First-principles data

Ca₂NiPt₃Al₄ (space group #115)
functional: r²SCAN
mean Bader charge (Ca): 1.44 e
mean Bader charge (Ni): -1.07 e
mean Bader charge (Pt): -3.01 e
mean Bader charge (Al): 1.80 e

Al2SbAs (space group P-4m2)
functional: r²SCAN+rVV10
mean Bader charge (Al): 1.95 e
mean Bader charge (Sb): -1.88 e
mean Bader charge (As): -2.03 e

Mg₂Pd₃As₂ (space group #12)
functional: r²SCAN
mean Bader charge (Mg): 1.62 e
mean Bader charge (Pd): -0.66 e
mean Bader charge (As): -0.64 e

Mg3Co3(AsO4)4 (space group P21/c)
functional: r²SCAN+U
mean Bader charge (Mg): 1.78 e
mean Bader charge (Co): 1.42 e
mean Bader charge (As): 2.84 e
mean Bader charge (O): -1.31 e

K(H₂SeO₃)(HSeO₃) (space group #14)
functional: r²SCAN+rVV10
mean Bader charge (K): 0.88 e
mean Bader charge (H): 0.65 e
mean Bader charge (Se): 2.08 e
mean Bader charge (O): -1.16 e

La₃ZnSn₂ (space group #62)
functional: r²SCAN
mean Bader charge (La): 1.29 e
mean Bader charge (Zn): -0.69 e
mean Bader charge (Sn): -1.59 e

MgCu₄Ga (space group #216)
functional: r²SCAN
mean Bader charge (Mg): 1.61 e
mean Bader charge (Cu): -0.39 e
mean Bader charge (Ga): -0.07 e

Hf₂Ti₂C₃ (space group #12)
functional: r²SCAN
mean Bader charge (Hf): 1.73 e
mean Bader charge (Ti): 1.48 e
mean Bader charge (C): -2.14 e

YCo6Si4 (space group P-6m2)
functional: r²SCAN
mean Bader charge (Y): 1.70 e
mean Bader charge (Co): -0.40 e
mean Bader charge (Si): 0.17 e

CsCl₅ (space group #12)
functional: r²SCAN+rVV10
mean Bader charge (Cs): 0.90 e
mean Bader charge (Cl): -0.18 e

Ti₂FePdPt₂Al₂ (space group #115)
functional: r²SCAN
mean Bader charge (Ti): 1.51 e
mean Bader charge (Fe): -0.54 e
mean Bader charge (Pd): -1.15 e
mean Bader charge (Pt): -2.43 e
mean Bader charge (Al): 1.77 e

FeCoNiPt (space group #47)
functional: r²SCAN
mean Bader charge (Fe): 0.66 e
mean Bader charge (Co): 0.29 e
mean Bader charge (Ni): 0.02 e
mean Bader charge (Pt): -0.98 e

argyrodite-type Ag₈TiS₆
functional: r²SCAN
mean Bader charge (Ag): 0.40 e
mean Bader charge (Ti): 1.79 e
mean Bader charge (S): -0.83 e

Nb₅Ir (space group #65)
functional: r²SCAN
mean Bader charge (Nb): 0.35 e
mean Bader charge (Ir): -1.77 e

FeCoPt₃ (space group #11)
functional: r²SCAN
mean Bader charge (Fe): 0.92 e
mean Bader charge (Co): 0.53 e
mean Bader charge (Pt): -0.48 e

Ca₂Fe₂O₅ (space group #46)
functional: r²SCAN+U
mean Bader charge (Ca): 1.59 e
mean Bader charge (Fe): 1.82 e
mean Bader charge (O): -1.36 e

FeCo₂Pt₅ (space group #55)
functional: r²SCAN
mean Bader charge (Fe): 0.89 e
mean Bader charge (Co): 0.65 e
mean Bader charge (Pt): -0.44 e

MnNi₆Ge (space group #123)
functional: r²SCAN
mean Bader charge (Mn): 0.69 e
mean Bader charge (Ni): -0.15 e
mean Bader charge (Ge): 0.18 e

Tl₂Hg₂NiCl₈ (space group #2)
functional: r²SCAN+U+rVV10
mean Bader charge (Tl): 0.77 e
mean Bader charge (Hg): 0.89 e
mean Bader charge (Ni): 1.15 e
mean Bader charge (Cl): -0.56 e

C₈H₁₁N₄NaO₈ (space group #2)
functional: r²SCAN+rVV10
mean Bader charge (Na): 0.90 e
mean Bader charge (C): 1.20 e
mean Bader charge (O): -1.26 e
mean Bader charge (N): -1.35 e
mean Bader charge (H): 0.46 e

PuSe (space group #166)
functional: r²SCAN
mean Bader charge (Pu): 1.41 e
mean Bader charge (Se): -1.41 e

AgGaAl₄ (space group #11)
functional: r²SCAN
mean Bader charge (Ag): -0.73 e
mean Bader charge (Ga): -0.69 e
mean Bader charge (Al): 0.36 e

SnVSbO₆ (space group #102)
functional: r²SCAN+U
mean Bader charge (Sn): 2.62 e
mean Bader charge (V): 2.02 e
mean Bader charge (Sb): 3.09 e
mean Bader charge (O): -1.29 e

RhSbO₄ (space group #30)
functional: r²SCAN
mean Bader charge (Rh): 1.47 e
mean Bader charge (Sb): 3.05 e
mean Bader charge (O): -1.13 e